DFT results

compound, space group, system, theory, remark, result
KAgF5, -, "(100) film, about 13 Å thick (on the ordered crystal's own axes), with Cl for the outermost F", DFT-PBEsol, -, average DOS within approximately ±0.2 eV of the Fermi level 0.316 states/eV per atom
Ag3LaGa2O6, C2/m, -, DFT-r2SCAN, doubtful, hole effective mass (harmonic mean over directions) 1.486 m_0
SrVZnF6, P312, "neutral native vanadium interstitial, 27-atom supercell, referenced to the pure elements", BLYP, doubtful: it includes the strain energy of another functional's geometry, E_f 2.56 eV
InGa4BP6, P3m1, "Ge(P) defect (site 5 of 6), 1 of 24 replaced", DFT-r2SCAN, -, substitution energy E_sub 1.86 eV